First-principles data

HfSi6 (Cmcm) by PET-MAD, harmonic, on a structure that the potential relaxed and DFT didn't → lowest zone-center optical phonon frequency (MLIP, imaginary shown as negative) 45 cm⁻¹, highest zone-centre mode wavenumber from an ML force field neglecting LO/TO splitting 525 cm⁻¹, MLIP-predicted frequency of the softest cell-doubling mode (negative for an unstable mode) 23 cm⁻¹, largest imaginary phonon frequency from a machine-learning potential (given as negative, 0 if none) 0 cm⁻¹, upper limit of the phonon spectrum predicted by an ML potential 525 cm⁻¹, MLIP-predicted mean phonon wavenumber 292 cm⁻¹
Zr2O4(CO2) (P-1) by PET-MAD, harmonic, on a structure that the potential relaxed and DFT didn't → lowest zone-center optical phonon frequency (MLIP, imaginary shown as negative) 11 cm⁻¹, highest zone-centre mode wavenumber from an ML force field neglecting LO/TO splitting 2339 cm⁻¹, MLIP-predicted frequency of the softest cell-doubling mode (negative for an unstable mode) -21 cm⁻¹, largest imaginary phonon frequency from a machine-learning potential (given as negative, 0 if none) -21 cm⁻¹, upper limit of the phonon spectrum predicted by an ML potential 2339 cm⁻¹
InRuO₄ (P2₁/c) by PET-OMat, harmonic, on a structure that the potential relaxed and DFT didn't → lowest zone-center optical phonon frequency (MLIP, imaginary shown as negative) 98 cm⁻¹, highest zone-centre mode wavenumber from an ML force field neglecting LO/TO splitting 659 cm⁻¹, MLIP-predicted frequency of the softest cell-doubling mode (negative for an unstable mode) 60 cm⁻¹, largest imaginary phonon frequency from a machine-learning potential (given as negative, 0 if none) 0 cm⁻¹, upper limit of the phonon spectrum predicted by an ML potential 659 cm⁻¹, MLIP-predicted mean phonon wavenumber 339 cm⁻¹
SrMnGeO5 (Cmce) by PET-OMat, harmonic, on a structure that the potential relaxed and DFT didn't → lowest zone-center optical phonon frequency (MLIP, imaginary shown as negative) 40 cm⁻¹, highest zone-centre mode wavenumber from an ML force field neglecting LO/TO splitting 789 cm⁻¹, MLIP-predicted frequency of the softest cell-doubling mode (negative for an unstable mode) 25 cm⁻¹, largest imaginary phonon frequency from a machine-learning potential (given as negative, 0 if none) 0 cm⁻¹, upper limit of the phonon spectrum predicted by an ML potential 789 cm⁻¹, MLIP-predicted mean phonon wavenumber 357 cm⁻¹
NdNi₂SbO₆ (Pnma) by PET-OMat, harmonic, on a structure that the potential relaxed and DFT didn't → lowest zone-center optical phonon frequency (MLIP, imaginary shown as negative) 81 cm⁻¹, highest zone-centre mode wavenumber from an ML force field neglecting LO/TO splitting 711 cm⁻¹, MLIP-predicted frequency of the softest cell-doubling mode (negative for an unstable mode) 48 cm⁻¹, largest imaginary phonon frequency from a machine-learning potential (given as negative, 0 if none) 0 cm⁻¹, upper limit of the phonon spectrum predicted by an ML potential 723 cm⁻¹, MLIP-predicted mean phonon wavenumber 336 cm⁻¹
MnRuO₃(SO₄) (P-1) by PET-OMat, harmonic, on a structure that the potential relaxed and DFT didn't → lowest zone-center optical phonon frequency (MLIP, imaginary shown as negative) 42 cm⁻¹, highest zone-centre mode wavenumber from an ML force field neglecting LO/TO splitting 1155 cm⁻¹, MLIP-predicted frequency of the softest cell-doubling mode (negative for an unstable mode) 21 cm⁻¹, largest imaginary phonon frequency from a machine-learning potential (given as negative, 0 if none) 0 cm⁻¹, upper limit of the phonon spectrum predicted by an ML potential 1189 cm⁻¹, MLIP-predicted mean phonon wavenumber 431 cm⁻¹
ScTi₃Sb₄ (P-3m1) by PET-MAD, harmonic, on a structure that the potential relaxed and DFT didn't → lowest zone-center optical phonon frequency (MLIP, imaginary shown as negative) 88 cm⁻¹, highest zone-centre mode wavenumber from an ML force field neglecting LO/TO splitting 250 cm⁻¹, MLIP-predicted frequency of the softest cell-doubling mode (negative for an unstable mode) 22 cm⁻¹, largest imaginary phonon frequency from a machine-learning potential (given as negative, 0 if none) 0 cm⁻¹, upper limit of the phonon spectrum predicted by an ML potential 252 cm⁻¹, MLIP-predicted mean phonon wavenumber 155 cm⁻¹
BaAl2ZrO6 (C2/c) by PET-MAD, harmonic, on a structure that the potential relaxed and DFT didn't → lowest zone-center optical phonon frequency (MLIP, imaginary shown as negative) 56 cm⁻¹, highest zone-centre mode wavenumber from an ML force field neglecting LO/TO splitting 849 cm⁻¹, MLIP-predicted frequency of the softest cell-doubling mode (negative for an unstable mode) 44 cm⁻¹, largest imaginary phonon frequency from a machine-learning potential (given as negative, 0 if none) 0 cm⁻¹, upper limit of the phonon spectrum predicted by an ML potential 887 cm⁻¹, MLIP-predicted mean phonon wavenumber 394 cm⁻¹